Calculated properties

formula & symmetry & method & volume per atom [Å3/atom] \\
\hline
Ba2Cu & Amm2 & r²SCAN & 43 \\
MgCdZn₂Te₂S₂ & P2 & PET-OMAD-S (machine-learned potential) & 26 \\